Computed values

Crystal & Case & Method & Remark & Estimated outward kinetic energy of the ejected O atom after a recoil of 12.52 eV [eV] & Estimated outward kinetic energy of the ejected O atom after a recoil of 13.58 eV [eV] \\
\hline
α-quartz SiO2(10-10) with 7.6 vicinal silanols per nm² & recoil ejection of O from the surface, kick along the outward normal to the O atom, which has 2 O-Si bonds to the surface and lies 1.12 Å below the highest atom, 1.31 nm² cell at 0 K & r2SCAN molecular dynamics & not checked against measurements & 0.83 & 2.50 \\